First-principles data

Al(dmap)Cl adsorbed on Al-terminated NiAl(100), dmap: 1-dimethylamino-2-propoxide
functional: rev-vdW-DF2
aluminum–nitrogen bond length in the adsorbate: 2.07 Å
max. C-N bond length (adsorbate): 1.49 Å
aluminum–chlorine bond length in the adsorbate: 2.51 Å